Simulation summary

r2SCAN+rVV10 gives the band of the rock of CH3 bonded to C (mixed with the C-C stretch of CH3 bonded to C; the highest in wavenumber of 3 such; one mode per cell) at the reacting site before the step O-SiH2(NHtBu)* + H2O → O-SiH2(OH)* + tBuNH2 (earlier: SiH2(NHtBu)2 binds at O-H and loses NHtBu as tBuNH2) on amorphous InGaZnO$_4$ slab bearing 6.9 OH per square nanometer of surface (A$_{cell}$ = 1.2 nm²) (remark: not checked against measurements; one small patch, and a learned potential made the glass) a surface-normal component of the infrared intensity per cell of 0.2 km/mol.

GGA-PBEsol gives the band of the antisymmetric C-H stretch of CH2 bonded to C and N (mixed with the C-H stretch of CH3 bonded to N; one mode per cell) at the reacting site before the step N-Hf(NH2)(NEtMe)2* + NH3 → N-Hf(NH2)2(NEtMe)* + HNEtMe (earlier: Hf(NEtMe)4 binds at N-H and loses NEtMe as HNEtMe, then NH3 replaces the grafted group's NEtMe with NH2, releasing HNEtMe) on (0001) face of beta-Si$_3$N$_4$ carrying 6.0 NH$_2$ sites and 6.0 NH sites per nm² (A$_{cell}$ = 1.5 nm²) (remark: not checked against measurements) a surface-normal component of the infrared intensity per cell of 37 km/mol.

rev-vdW-DF2 predicts that the band of the Si-O stretch of OH bonded to Si (mixed with the motion of the slab's own bonds; the lower in wavenumber of 2 such; one mode per cell) at the reacting site after the step O-H* + HfCl4 → O-HfCl3* + HCl on OH-terminated α-cristobalite SiO$_2$(101) with 4.9 single Si-OH groups per nm² (A$_{cell}$ = 1.6 nm²) (remark: not checked against measurements; the product may have lower forms) has a surface-normal component of the infrared intensity per cell of 41 km/mol.

rev-vdW-DF2 gives the band of the Hf-N stretch of NH bonded to three Hf (mixed with the antisymmetric Hf-O stretch of O bonded to three Hf; skeletal bend at Hf bonded to N and five O; the lower in wavenumber of 2 such; one mode per cell) at the reacting site after the step N-H* + HfCl4 → N-HfCl3* + HCl on aminated m-HfO$_2$(001) carrying 3.8 μ2-NH$_2$ and 3.8 μ2-OH per nm² (A$_{cell}$ = 1.1 nm²) (remark: not checked against measurements; the product may have lower forms; less sure, as it couples to atoms that were held) a surface-normal component of the infrared intensity per cell of 7.5 km/mol.

r2SCAN+rVV10 gives the band of the symmetric Mo-Cl stretch of Cl bonded to Mo (one mode per cell) at the reacting site after the step MoO2Cl2 → MoOCl2* + O* on Pt(111) (clean) (A$_{cell}$ = 1.1 nm²) (remark: not checked against measurements; the product may have lower forms) a surface-normal component of the infrared intensity per cell of 21 km/mol.

GGA-PBEsol predicts that the band of the bend of OH bonded to three La (the highest in wavenumber of 4 such; one mode per cell) at the reacting site before the step O-H* + HfCl4 → O-HfCl3* + HCl on hydroxylated hexagonal La2O3(0001), with 10.0 OH per nm² (1.2 nm² cell) (remark: not checked against measurements; one of several forms of this termination) has a surface-normal component of the infrared intensity per cell of 0.6 km/mol.

r2SCAN+rVV10 predicts that the band of the bend of OH bonded to three Al (mixed with the Al-O stretch of O bonded to three Al and Hf; the 4th highest in wavenumber of 4 such; one mode per cell) at the reacting site after the step O-H* + HfCl4 → O-HfCl3* + HCl on hydroxylated (1-102) surface of α-Al$_2$O$_3$ at OH coverages of 4.1 nm⁻² (terminal) and 4.1 nm⁻² (bridging) (A$_{cell}$ = 1.2 nm²) (remark: not checked against measurements; the product may have lower forms; less sure, as it couples to atoms that were held) has a surface-normal component of the infrared intensity per cell of 24 km/mol.

rev-vdW-DF2 predicts that the band of the rock of GeH3 bonded to Ge (4 modes per cell) at the reacting site after the step Ge2H6(g) → GeH3* + GeH3* (at two bonded surface atoms (bare Ge and bare Ge)) on Si(110) covered with hydrogen except at the reacting site (A$_{cell}$ = 1.3 nm²) (remark: not checked against measurements; the product may have lower forms) has a surface-normal component of the infrared intensity per cell of 2.1 km/mol.

rev-vdW-DF2 predicts that the band of the antisymmetric deformation of CH3 bonded to C (2 modes per cell) at the reacting site after the step Pt(MeCp)Me3 → Pt(MeCp)Me2* + Me* on Mo(110) (clean) (A$_{cell}$ = 1.1 nm²) (remark: not checked against measurements; other bonds also changed, which the equation doesn't show; the product may have lower forms) has a surface-normal component of the infrared intensity per cell of 1.6 km/mol.

GGA-PBEsol gives the band of the S-H stretch of weakly hydrogen-bonded SH2 bonded to Zn (the 2nd highest in wavenumber of 3 such; one mode per cell) at the reacting site before the step S-H* + SiMe3(NMe2) → S-SiMe3* + HNMe2 on sphalerite-type ZnS(110) with a 2:1 mix of molecular and dissociated (SH + H) H$_2$S, totaling one molecule per surface Zn (A$_{cell}$ = 1.2 nm²) (remark: not checked against measurements) a surface-normal component of the infrared intensity per cell of 30 km/mol.

r2SCAN+rVV10 gives the band of the O-H stretch of OH bonded to Si (one mode per cell) at the reacting site after the step O-H* + Hf(NMe2)4 → O-Hf(NMe2)3* + HNMe2 on Si$_{0.5}$Ge$_{0.5}$(100), with OH on each dimer's Si and H on its Ge, on alternate sides of the row (A$_{cell}$ = 1.2 nm²) (remark: not checked against measurements; one random arrangement of the alloy; the product may have lower forms) a surface-normal component of the infrared intensity per cell of 9.5 km/mol.